At the HSE06 on r²SCAN geometries level, a Zn atom (bonded to 4 O; 2.87 Å from the defect) at an O vacancy holding one H (charge -1; as H on metal; the missing O was bonded to 1 In and 3 Zn; nearest metals Zn at 1.5 Å, Zn at 1.7 Å, Zn at 1.8 Å, Zn at 2.6 Å and Zn at 2.9 Å) in a-InZnO (In:Zn = 1:3) (remark: such values missed their lab check; a learned potential made the glass; metals trap two of the electrons, and in HSE06 such forms are almost never as stable as charge +1) shows a C_Q(⁶⁷Zn) of -21.4 MHz. At the HSE06 + Boltzmann transport with a constant relaxation time level, Cu2BaSb2 (space group P4/nmm, no. 129) (crystal structure from r2SCAN) (remark: the same calculation in r2SCAN missed its lab check on Hall coefficients for a constant mean free path; so anisotropic that a polycrystal's value can lie far from the mean) shows an ordinary Hall coefficient for B ∥ a and ωcτ ≪ 1 at 295 K (RH < 0 for electrons) of 3.96 ×10⁻¹⁰ m³/C, a low-field ordinary RH (295 K, H ∥ c) of 1.47 ×10⁻¹⁰ m³/C and an orientation-averaged normal Hall coefficient at 295 K (low field, negative for n-type conduction) of 3.13 ×10⁻¹⁰ m³/C. At the DFT-r2SCAN level, C on Si's site next to interstitial F in diamond cubic Si (space group Fd-3m) (in its lowest form at each charge) shows an E(+/−) - E_VBM of 0.60 eV, a pressure dependence of the (+1/-1) level above EV, d(ET − EV)/dP of -18 meV/GPa and a d[EC − ε(+1/-1)]/dP of 0 meV/GPa. According to optB88-vdW//rev-vdW-DF2, the elementary step CH3CH2OH* → CH3CHOH* + H* on F-covered Ir(111) with 11.6 preadsorbed F atoms per nm² (slab area 1.03 × 10⁻¹⁴ cm² per cell) (remark: the same calculation in rev-vdW-DF2 missed its lab check on clean surfaces' barriers; any barrier to entering the layer is left out) has an energy of the activated complex relative to the reactant in the gas phase of -1.45 eV.